DFT results

r2SCAN gives Ta5NbN10 in Amm2 a total (electronic + ionic) dielectric constant of 46.6.

PBEsol gives Au5In in R32 a frequency of the lowest Γ-point optical mode (negative values denote imaginary frequencies) of 42.64 1/cm, a phonon resistivity ρph perpendicular to c at T = 300 K of 8.255 uOhm cm, a c-axis electron-phonon resistivity at 300 K of 7.676 uOhm cm, a λe-ph of 0.370 and an electron mean free path λ (300 K) of 13.46 nm.

SevenNet-l3i5 (machine-learned potential) gives Au₆Ag in P4/mmm a volume of 19.6 Å3/atom.

HSE06 predicts that kesterite CZGeS (under biaxial strain of +3% in the (100) plane) has a frequency of the lowest Γ-point optical mode (negative values denote imaginary frequencies) of 77.30 1/cm.

HSE06 predicts that MgNb₂O₆ (magnesium metaniobate) in C2/m has a Debye temperature from elastic constants of 461.1 K.

HISS predicts that Fr₂BaSrF₆ in Fm-3m (under biaxial strain of +2% in the (111) plane) has a volume of 24.4 Å3/atom.

PBEsol gives Ti3Ir2Pt in P4/mmm (+1.2% biaxial strain in the (001) plane) a DOS near EF (about ±0.2 eV) of 1.046 states/eV per atom and an average of the two in-plane principal stresses (tension taken as positive) of 4.052 GPa.

r2SCAN predicts that Ba₂H₃Br in P-3m1 has a frequency of the lowest Γ-point optical mode (negative values denote imaginary frequencies) of 69.77 1/cm, a mean high-frequency relative permittivity of 3.932 and a directionally averaged long-wavelength refractive index of 1.983.

HSEsol predicts that Ni₅SiAs in P4/mmm has a frequency of the lowest Γ-point optical mode (negative values denote imaginary frequencies) of 148.9 1/cm.

LDA predicts that W₄CuGa in I422 (remark: doubtful: it includes the strain energy of another functional's geometry) has a formation enthalpy of 0.25 eV atom⁻¹.

SCAN+rVV10 gives LiNbO3-type ZnSnO3 in R3c a theoretical band-gap energy of 1.91 eV. In experiments on it, the band gap is 3.4 eV.

PBEsol predicts that LuMoO4Br in P-1 has a volume of 17.0 Å3/atom.

HSE06 predicts that Ni₂STe in P-4m2 (using the Cu₂STe cell parameters) (remark: without LO-TO splitting) has a highest phonon wavenumber at q = 0 (without LO–TO splitting) of 303 1/cm.

MACE-MPA-0 (machine-learned potential) predicts that BeHg₃TeS₃ in R3m ([1-100] axis strained uniaxially by -2.4%) (remark: without LO-TO splitting) has a highest phonon wavenumber at q = 0 (without LO–TO splitting) of 452 1/cm.

r2SCAN predicts that KScSe2 in R-3m has a formation enthalpy of -1.89 eV atom⁻¹.

r2SCAN gives SrGa₂ (strontium digallide) in I4₁/amd a product of resistivity and electron mean free path along the c direction of 32.22 10⁻¹⁶ Ω m².

r2SCAN predicts that Sc₂Bi₃Sb₃S₁₂ in R3 has a formation enthalpy of -0.79 eV atom⁻¹.

rVV10 gives V4TeSe in Imma a formation enthalpy of -0.25 eV atom⁻¹.

r2SCAN+SOC gives TaRh3 in R-3m a DOS near EF (about ±0.4 eV) of 0.548 states/eV per atom.

PBEsol gives TiCuAl2 in I-4m2 (remark: without LO-TO splitting) a highest phonon wavenumber at q = 0 (without LO–TO splitting) of 358 1/cm.

AM05 gives SnSe₂ (stannic selenide) in I-42d ([110] axis strained uniaxially by -4.5%) an E_strain of 1.914 meV/atom and a σ (uniaxial, tension positive) of -0.377 GPa.

PBEsol predicts that Mg₃ZnS₄ in R-3m (remark: without LO-TO splitting) has a highest phonon wavenumber at q = 0 (without LO–TO splitting) of 387 1/cm.

rev-vdW-DF2 gives AlTe (aluminium monotelluride) in Fm-3m a volume of 25.0 Å3/atom.

r2SCAN gives HfRuVN₃ in Imm2 (remark: doubtful: a missing or small moment may come from starting with too little spin, or none) a formation enthalpy of -0.92 eV atom⁻¹.

PET-OMat-S (machine-learned potential) gives Pb₄AsSbBr₂ in P2/m a volume of 33.2 Å3/atom.

optB88-vdW predicts that HfTiGa₂ in P4/mmm has a theoretical band-gap energy of 0.00 eV.

r2SCAN gives LaYO₃ (lanthanum yttriate) in R-3 a total (electronic + ionic) dielectric constant of 18.6. Experimentally, LaYO3 (Pnma) has a static permittivity of 29 (film, La2O3 and Y2O3 combined 1:1).

PBEsol gives Rb₂TeS₂ in Cmc2₁ (+3% (001) biaxial strain, out-of-plane dimension fixed) an E_strain of 7.594 meV/atom and an average of the two in-plane principal stresses (tension taken as positive) of 1.212 GPa.

MACE-MPA-0 (machine-learned potential) gives Ga₅Al₂SbAs₆ in R3m (+3% uniaxial deformation along [11-20], cell otherwise fixed) a frequency of the lowest Γ-point optical mode (negative values denote imaginary frequencies) of 28.32 1/cm.

PBEsol predicts that Rb₂Pb₂STe₂ in C2/m has a polycrystalline transverse sound velocity of 0.968 km s⁻¹ and a Debye temperature from elastic constants of 94.71 K.

MACE-MPA-0 (machine-learned potential) gives MgCdZn₅S₇ in R3m an elastic stiffness coefficient c44 of 19.45 GPa, an isotropic Poisson ratio (VRH) of 0.329, a vL (polycrystal) of 5.051 km s⁻¹, a polycrystalline transverse sound velocity of 2.550 km s⁻¹ and a Debye temperature from elastic constants of 306.4 K.

r2SCAN+SOC gives Hf2Ta2CN3 in Cmmm a theoretical band-gap energy of 0.00 eV.